Computed values

Q: What does LDA give for a sheet of PbI2?
A: The frequency of the lowest Γ-point optical mode (negative values denote imaginary frequencies) is 69.01 1/cm.

Q: What does r2SCAN give for BaMgOS [Cmcm]?
A: The frequency of the lowest Γ-point optical mode (negative values denote imaginary frequencies) is 61.70 1/cm, the one-third of the trace of the high-frequency dielectric tensor is 4.099 and the static refractive index n(0) averaged over directions is 2.025.

Task: estimate the SevenNet-l3i5 (machine-learned potential) result for CNTaW [Pmm2].
Answer: frequency of the lowest Γ-point optical mode (negative values denote imaginary frequencies) 80.77 1/cm

Task: estimate the r2SCAN result for Mg3SbBi [P3m1] (+0.8% biaxial strain in the (0001) plane).
Answer: frequency of the lowest Γ-point optical mode (negative values denote imaginary frequencies) 65.83 1/cm

Task: estimate the MACE-MPA-0+D3(BJ) (machine-learned potential) result for MgZnSe2 [P63mc].
Answer: frequency of the lowest Γ-point optical mode (negative values denote imaginary frequencies) 33.26 1/cm

Task: estimate the PET-OMat-S (machine-learned potential) result for C2SiW [P63mc] ((0001) biaxial strain, ε = +1.5%).
Answer: frequency of the lowest Γ-point optical mode (negative values denote imaginary frequencies) 56.99 1/cm

Task: estimate the PET-OMat-S (machine-learned potential) result for Al2AsSb [P-4m2].
Answer: frequency of the lowest Γ-point optical mode (negative values denote imaginary frequencies) 77.73 1/cm

Q: What does rigid-ion Morse (force field) give for Ca2GeO4 [P21/c]?
A: The frequency of the lowest Γ-point optical mode (negative values denote imaginary frequencies) is 82.78 1/cm.

Q: What does r2SCAN give for B2HfTa [P4/mmm]?
A: The frequency of the lowest Γ-point optical mode (negative values denote imaginary frequencies) is 142.4 1/cm.

Task: estimate the PET-OMAD-S (machine-learned potential) result for ordered InP0.5Sb0.5 [P-4m2].
Answer: frequency of the lowest Γ-point optical mode (negative values denote imaginary frequencies) 49.38 1/cm

Task: estimate the PET-OMAD-S+D3(BJ) (machine-learned potential) result for HSeY [P-6m2] (uniaxial [11-20] strain of +1.2%).
Answer: frequency of the lowest Γ-point optical mode (negative values denote imaginary frequencies) 204.2 1/cm

Q: What does GFN1-xTB (tight binding) give for ordered InSb0.25P0.75 [P-43m] (+2.4% biaxial strain parallel to (001), zero out-of-plane strain)?
A: The frequency of the lowest Γ-point optical mode (negative values denote imaginary frequencies) is 39.57 1/cm.

Task: estimate the SevenNet-0 (machine-learned potential) result for AlCdInO4 [R3m] (using the MgInAlO4 cell parameters).
Answer: frequency of the lowest Γ-point optical mode (negative values denote imaginary frequencies) 52.60 1/cm

Task: estimate the AM05 result for rock-salt hafnium monocarbide [Fm-3m] (uniaxial [001] strain of +1.5%) (remark: doubtful: the differences between the cells may be largely numerical noise or rounding).
Answer: frequency of the lowest Γ-point optical mode (negative values denote imaginary frequencies) 410.7 1/cm

Task: estimate the PBEsol result for 4H-silicon carbide [P63mc].
Answer: frequency of the lowest Γ-point optical mode (negative values denote imaginary frequencies) 187.9 1/cm

Q: What does PBE give for AlBiLa2O6 [P4/mmm]?
A: The frequency of the lowest Γ-point optical mode (negative values denote imaginary frequencies) is -257.5 1/cm.